First-principles data

Crystal  Symmetry  System  Theory  Remark  Result
m-HfO2  -  missing Hf atom, charge -1, spin 1/2, about C1 symmetry, nucleus: O with 1 O at 1.32 Å and 2 Hf at 2.17 to 2.36 Å, 1.32 Å from the atom with the most spin  r2SCAN on HSE06 geometries  the state is in doubt; in a test radical the isotropic part was over 25% off the all-electron value  ¹⁷O A_iso -46.6 MHz; ¹⁷O dipolar hyperfine coupling T (A∥ = a_iso + 2T) -55.2 MHz
sinoite (Si2N2O)  -  H–N complex (H_i–N_O), charge +1, spin 1/2, about Cs symmetry, nucleus: O with 2 Si at 1.61 to 1.63 Å, 4.97 Å from the atom with the most spin, mean of 2 alike  PBEsol on HSE06 geometries  -  ¹⁷O A_iso -3.25 MHz; ¹⁷O dipolar hyperfine coupling T (A∥ = a_iso + 2T) -1.69 MHz; ¹⁷O C_Q -4.89 MHz; net spin within the atom's Voronoi cell 0.010 electrons
alpha-quartz SiO2  No. 154  H–Zr complex (H_i–Zr_Si), charge 0, spin 1/2, about C1 symmetry, nucleus: O with 2 Si at 1.61 to 1.62 Å, 3.36 Å from the atom with the most spin  r2SCAN on HSE06 geometries  this charge is never the stable one; in a test radical the isotropic part was over 25% off the all-electron value  ¹⁷O A_iso -19.3 MHz; ¹⁷O dipolar hyperfine coupling T (A∥ = a_iso + 2T) -1.48 MHz
sapphire (Al2O3)  -  substitutional Fe on the Al site, charge +2, spin 3/2, about C3 symmetry, nucleus: O with 4 Al at 1.84 to 2.00 Å, 3.51 Å from the atom with the most spin, mean of 3 alike  PBEsol on HSE06 geometries  -  ¹⁷O A_iso -0.80 MHz; ¹⁷O dipolar hyperfine coupling T (A∥ = a_iso + 2T) -0.95 MHz; ¹⁷O C_Q 2.24 MHz; net spin within the atom's Voronoi cell 0.015 electrons
anatase TiO2  -  substitutional Al on the Ti site, charge +1, spin 1, about Cs symmetry, nucleus: O with 1 Al at 1.98 Å and 2 Ti at 2.10 to 2.28 Å, with the most spin, mean of 2 alike  DD-PBE0 on HSE06 geometries  a lower, rearranged state exists  ¹⁷O A_iso -20.9 MHz; ¹⁷O dipolar hyperfine coupling T (A∥ = a_iso + 2T) -62.1 MHz; ¹⁷O C_Q -13.3 MHz; net spin within the atom's Voronoi cell 0.837 electrons
ZnO  -  substitutional P on the O site, charge 0, spin 1/2, about C1 symmetry, nucleus: O with 4 Zn at 1.96 to 1.98 Å, 3.29 Å from the atom with the most spin  DD-PBE0 on HSE06 geometries  -  ¹⁷O A_iso -9.48 MHz; ¹⁷O dipolar hyperfine coupling T (A∥ = a_iso + 2T) -4.45 MHz; ¹⁷O C_Q -0.80 MHz; net spin within the atom's Voronoi cell 0.026 electrons
ordered Hf0.5Zr0.5O2  No. 7  vacancy–vacancy complex (v_O–v_O), polar orthorhombic phase, Hf and Zr in alternate (001) planes, charge -1, spin 1/2, on the O site with 2 Hf and 2 Zr at a mean 2.19 Å and the O site with 2 Hf and 2 Zr at a mean 2.19 Å, about C1 symmetry, nucleus: O with 2 Zr at 2.02 to 2.19 Å and 1 Hf at 2.09 Å, 3.6 Å from the atom with the most spin  PBEsol on HSE06 geometries  this charge is never the stable one  ¹⁷O A_iso -7.71 MHz; ¹⁷O dipolar hyperfine coupling T (A∥ = a_iso + 2T) -1.69 MHz; ¹⁷O C_Q 1.35 MHz; net spin within the atom's Voronoi cell 0.027 electrons
ZnGaInO4  No. 10  H–F complex (H_i–F_i), Ga and Zn ordered in rows, charge +1, spin 1/2, about C1 symmetry, nucleus: O with 2 Ga at 1.81 to 2.07 Å and 1 Zn at 2.02 Å, 2.25 Å from the atom with the most spin  DFT-HSE06  a lower, rearranged state exists  ¹⁷O A_iso -42.3 MHz; ¹⁷O dipolar hyperfine coupling T (A∥ = a_iso + 2T) -60.6 MHz; ¹⁷O C_Q -4.64 MHz; nuclear quadrupole coupling asymmetry η 0.86; net spin within the atom's Voronoi cell 0.361 electrons; atomic s spin population ρ_s (PAW sphere) 0.008 electrons
4H-SiC  -  vacancy–O complex (v_C–O_C), 4H polytype, charge -1, spin 1/2, on the hexagonal site of C and the quasi-cubic site of C, about Cs symmetry, nucleus: O with 3 Si at 1.81 to 1.85 Å, part of the defect, 2.83 Å from the atom with the most spin  PBEsol on HSE06 geometries  -  ¹⁷O A_iso -73.1 MHz; ¹⁷O dipolar hyperfine coupling T (A∥ = a_iso + 2T) -1.12 MHz; ¹⁷O C_Q 6.33 MHz; net spin within the atom's Voronoi cell 0.027 electrons
rutile GeO2  P42/mnm  vacancy of O, charge +1, spin 1/2, about C2v symmetry, nucleus: O with 3 Ge at 1.85 to 1.95 Å, 3.35 Å from the atom with the most spin, mean of 4 alike  PBEsol on HSE06 geometries  this charge is never the stable one  ¹⁷O A_iso -14.1 MHz; ¹⁷O dipolar hyperfine coupling T (A∥ = a_iso + 2T) -2.15 MHz; ¹⁷O C_Q 7.26 MHz; net spin within the atom's Voronoi cell 0.018 electrons
bixbyite In2O3  Ia-3  Zn on In's site next to a vacancy of In, charge -1, spin 1/2, on the In site with 6 O at a mean 2.18 Å and the In site with 6 O at a mean 2.19 Å, about C1 symmetry, nucleus: O with 1 Zn at 2.13 Å and 3 In at 2.17 to 2.20 Å, 2.88 Å from the atom with the most spin  r2SCAN on HSE06 geometries  in a test radical the isotropic part was over 25% off the all-electron value  ¹⁷O A_iso -5.10 MHz; ¹⁷O dipolar hyperfine coupling T (A∥ = a_iso + 2T) -3.08 MHz
hexagonal La2O3  No. 164  substitutional C on the O site, charge -1, spin 1/2, on the O site with 6 La at a mean 2.73 Å, about D3d symmetry, nucleus: O with 4 La at 2.35 to 2.39 Å, 3.2 Å from the atom with the most spin, mean of 6 alike  PBEsol on HSE06 geometries  -  ¹⁷O A_iso -0.38 MHz; ¹⁷O dipolar hyperfine coupling T (A∥ = a_iso + 2T) -0.94 MHz; ¹⁷O C_Q 0.14 MHz; net spin within the atom's Voronoi cell 0.009 electrons